Simulation summary

amorphous indium gallium oxide with an atomic In:Ga ratio of 1:1, Ga atom (bonded to 4 O; 3.52 Å from the defect) at interstitial H (charge +1; as a hydroxyl; nearest metals In at 2.6 Å, Ga at 2.8 Å, In at 2.8 Å, Ga at 3.0 Å and Ga at 3.0 Å) / LAK on r2SCAN geometries (remark: such values missed their lab check; a learned potential made the glass) / quadrupole coupling C_Q of ⁷¹Ga: 18.1 MHz
reaction Ru(CH3C(O)CC(CH3)O)(acac)(CO)2* → Ru(acac)(CO)2* + CH3C(O)CC(CH3)O* on Ru/Si-terminated CsCl-type RuSi(110), acac: acetylacetonate / r2SCAN+rVV10//rev-vdW-DF2 (remark: the same calculation in rev-vdW-DF2 missed its lab check) / activation barrier from the adsorbed reactant: 0.05 eV
the gas-phase dissociation HfCl4 → HfCl3 + Cl / PBE0-D3(BJ)//ωB97X-D3(BJ) (remark: not checked against measurements) / bond dissociation energy at 0 K: 5.18 eV
gas-phase reaction ZrCl2(NMe2)2 → ZrCl2(NMe2) + NMe2 / a collision-limit estimate on CCSD(T)//PBE0-D3(BJ) (remark: not checked against measurements) / log10 of an upper bound on the high-pressure rate constant in s⁻¹ (200 °C): -22.4 / log10 of an upper bound on the high-pressure rate constant in s⁻¹ (300 °C): -15.1 / log10 of an upper bound on the high-pressure rate constant in s⁻¹ (400 °C): -10.0
the aqueous reaction HF + Si(OH)3(OSiF3) → SiF4 + Si(OH)4, undissociated molecules at 1 mol/L in pure water, no explicit solvent / ωB97M-V/SMD//B3LYP-D4 (remark: checked against only a few measurements; the continuum hydrates HF too weakly) / Gibbs energy of reaction at 25 °C: -12.5 kJ/mol / electronic energy of reaction: -4.9 kJ/mol
bare (110) face of tungsten, full inhibitor layer of trimethoxy(phenyl)silane (bound by SiPh(OMe)3 → SiC9H13O3* + ½ H2), 1.48 nm² periodic slab, molecular surface concentration 1.3 nm⁻² / r2SCAN+rVV10 (remark: a molecule has in effect broken) / mean length of the Si-W bonds to the surface: 2.82 Å / mean length of the C-W bonds to the surface: 2.33 Å / mean length of the O-W bonds to the surface: 2.22 Å / mean Bader charge of a molecule's largest adsorbed fragment: -2.10 e / change in the cell's dipole moment from the uninhibited surface (positive if its positive end points outward): 1.57 e Å
a free-standing (100) film of 6 cation layers cut from β (C2/m) Ga2O3, indexed on a 12.2 × 3.0 × 5.8 Å cell, 2×1 cell, with 2 HF taken up on each face per 35 Å² cell / LDA on r2SCAN+rVV10 geometries (remark: not checked against measurements) / surface energy (mean of both faces, relative to the crystal and free HF at 0 K): -0.35 J/m² / energy relative to the bulk β (C2/m) phase and free HF at 0 K: -63.7 meV per cation / energy change from the bare film (per HF taken up, negative if favorable): -1.237 eV
reaction Al(hfac)(CH3)2* → Al(CH3)2* + hfac* on Ru(0001), hfac: hexafluoroacetylacetonate / harmonic transition-state theory on optB88-vdW//rev-vdW-DF2 (remark: the same calculation in rev-vdW-DF2 missed its lab check on barriers; only an estimate, as no saddle converged; further bonds break past the saddle) / log10 of the forward rate constant in s⁻¹ (200 °C): 4.3 / log10 of the forward rate constant in s⁻¹ (300 °C): 6.0 / log10 of the forward rate constant in s⁻¹ (400 °C): 7.3 / log10 of the backward rate constant in s⁻¹ (300 °C, per site at unit coverages): 11.7 / log10 of the reaction probability per collision from the gas (300 °C): 0.0
gaseous MoI4⁻, quartet, anion of: molybdenum tetraiodide / ωB97X-D3(BJ) / Hirshfeld charge on the Mo atom: 0.27 e / least positive Hirshfeld charge on one I atom: -0.35 e / most positive Hirshfeld charge on one I atom: -0.29 e / Hirshfeld spin population on the Mo atom: 2.46 / lowest Hirshfeld spin population on one I atom: 0.13 / highest Hirshfeld spin population on one I atom: 0.14
F⁻ production by DEA to gas-phase TeF2 with TeF as the neutral fragment / r2SCAN-D4//ωB97X-D3(BJ) (remark: not checked against measurements) / thermochemical threshold energy at 0 K: 0.37 eV
CF3C(O)CC(O)CFO adsorbed on Cu(111) / RPBE//rev-vdW-DF2 (remark: the same calculation in rev-vdW-DF2 missed its lab check) / formation energy (against H2O(g), CH4(g), HF(g) and H2(g)): 12.71 eV
wurtzite GaN with Zn on 4.17% of the cation sites and Ta on 2.08% of the cation sites, stress-free, one quasi-random Ga45Zn2TaN48 cell / DFT (PBEsol) (remark: not checked against measurements) / electromechanical coupling kt²: 1.6 %
a shorted capacitor of wurtzite AlN (0001) between Pt(111) electrodes, 6 cation planes thick, fcc Pt strained to fit the film, abrupt single-domain model / r2SCAN+rVV10 (remark: this method missed its lab check; the film is so thin that its interfaces distort its middle; an electrode reconstructed; includes any change in the interface's bonding) / change in the electron barrier on polarization switching (pointing away from the electrode minus toward it): -0.02 eV / change in the electron barrier on polarization switching (pointing away from the electrode minus toward it, scaled to a thick film): -0.02 eV / effective screening length: -0.001 Å
low-density non-crystalline InGaZnO4 (mass density 5.24 g/cm³), Zn atom (bonded to 4 O; 3.50 Å from the defect) at interstitial H (charge -1; as H on metal; nearest metals Zn at 1.8 Å, In at 1.9 Å, In at 2.8 Å, Ga at 2.8 Å and In at 3.1 Å) / r2SCAN meta-GGA (remark: not checked against measurements; a learned potential made the glass; usually not the lowest form at this charge; without the cell's charged background, about 0.2 eV higher per unit of positive charge; with the core hole its sign may differ) / initial-state Zn 1s binding-energy shift (relative to its element's mean in the defect-free film): -0.43 eV / initial-state Zn 1s binding-energy shift (relative to the same atom without the defect): -0.26 eV
Si substituting for Ni at the Σ3 (111)[1-10] symmetric tilt grain boundary in CsCl-type NiAl, 7.04 solutes per nm² of boundary / r2SCAN + Landauer transport (remark: this method missed its lab check on pure metals' clean boundaries; may not be converged) / specific resistance added to the clean boundary's: 1.03 fΩ m² / specific resistance: 1.73 fΩ m² / mean electron reflection probability: 65.1 % / Landauer conductance per area: 0.3768 ×10¹⁵ S/m²
gas-phase reaction BHI2 → BI2 + H / ωB97M-V//PBE0-D3(BJ) (remark: not checked against measurements) / reaction enthalpy at 298 K: 430.2 kJ/mol
GeO2/Ge(001) interface with a nearby oxygen vacancy, 3.5 Å deep in the a-GeO2 layer measured from interface 2, bonded to 2 Ge / TASK (remark: one site in one model; the same calculation in HSE06 missed its lab check) / effective correlation energy U (charge +1): -0.57 eV / effective correlation energy U (charge 0): 2.31 eV / effective correlation energy U (charge -1): 0.54 eV
tetragonal In (space group I4/mmm, No. 139), relaxed using the r2SCAN functional / r2SCAN + Boltzmann transport with a constant mean free path (remark: this method missed its lab check; the mean Hall coefficient's sign depends on the scattering that is assumed; the bands' parts of the mean Hall coefficient nearly cancel, so unequal scattering could change even its sign) / ordinary weak-field Hall coefficient at 295 K (negative if electron-like) (field along a): -0.334 ×10⁻¹⁰ m³/C / ordinary weak-field Hall coefficient at 295 K (negative if electron-like) (field along c): 0.959 ×10⁻¹⁰ m³/C / ordinary weak-field Hall coefficient at 295 K (negative if electron-like) (averaged over directions): 0.097 ×10⁻¹⁰ m³/C
SiH2(NEt2)2 adsorbed on bare Ir(111), adsorbed without dissociation, 0.63/nm² / vdW-DF2 (remark: the same calculation in r2SCAN+rVV10 missed its lab check; at best metastable, as a reacted form is lower in r2SCAN+rVV10) / adsorption energy (negative if bound): -0.94 eV
amorphous In-Ga-Zn oxide (In:Ga:Zn = 1:1:2), O atom (bonded to 1 Ga and 2 Zn at 1.80 to 1.95 Å), defect-free, quenched sample 2 / LAK on r2SCAN geometries (remark: such values missed their lab check; a learned potential made the glass) / quadrupole coupling C_Q of ¹⁷O: 3.95 MHz
a-InGaZnO (In:Ga:Zn = 2:1:2), O atom (bonded to 1 In, 2 Ga and 1 Zn; to 1 In and 2 Ga without the defect; 2.87 Å from the defect) at interstitial H (charge +1; as a hydroxyl; nearest metals Ga at 2.3 Å, Ga at 2.5 Å, Zn at 2.7 Å, Ga at 3.3 Å and In at 3.3 Å) / r2SCAN meta-GGA (remark: not checked against measurements; a learned potential made the glass; includes a lasting rearrangement of the glass; without the cell's charged background, about 0.2 eV higher per unit of positive charge; with the core hole its sign may differ) / initial-state O 1s binding-energy shift (relative to its element's mean in the defect-free film): 0.06 eV / initial-state O 1s binding-energy shift (relative to the same atom without the defect): 0.45 eV
wet chemical oxidation of the Si-Si bond of SiH2(SiH3)-SiH3 (Si cluster model) with aqueous Br2, one-step oxidation pathway at c_etchant = 1 M, model with 3 additional explicit H₂O / ωB97M-V/SMD//B3LYP-D4 (remark: this method missed its lab check) / Gibbs energy of the reactant complex relative to the separated reactants (25 °C): 30.1 kJ/mol / Gibbs energy of the transition state relative to the separated reactants (Si-Br forms, Si-O forms, Si-Si breaks and Br-Br breaks, 25 °C): 88.9 kJ/mol / Gibbs energy of the product complex relative to the separated reactants (25 °C): -281.9 kJ/mol
ZnEt2 adsorbed on bare monoclinic ZrO2(-111), adsorbed without dissociation, 0.75/nm² / ωB97M-V//r2SCAN+rVV10 (remark: not checked against measurements) / adsorption energy (negative if bound): -1.62 eV
hydroxylated bixbyite In2O3(111), with 3.4 bridging OH per nm², band of the O-H stretch of OH bonded to three In (one mode per cell) at the reacting site before the step O-H* + MoO2Cl2 → O-MoO2Cl* + HCl, 1.8 nm² cell / r2SCAN+rVV10 (remark: not checked against measurements) / infrared intensity (per cell, field normal to the surface): 16 km/mol